Calculated properties

When an O atom (bonded to 1 Ga and 3 Zn at 1.90 to 2.06 Å) in non-crystalline InGaZnO4 formed by cooling at 270 kelvin per picosecond (defect-free, quenched sample 3) is calculated with HSE06 on r2SCAN geometries (remark: such values missed their lab check; a learned potential made the glass), the ¹⁷O quadrupolar coupling constant C_Q is 2.37 MHz.